{"formula": "Pd2AuZn3", "sg": "P4/mmm", "case": "+0.5% equibiaxial strain in (001)", "xc": "HSE06", "theoretical E_gap [eV]": 0.0}
{"formula": "NiSiO3", "sg": "R-3", "case": "-2.25% uniaxial strain along [0001]", "xc": "rigid-ion Morse (force field)", "remark": "without LO-TO splitting", "highest optical phonon frequency at Γ [1/cm]": 946}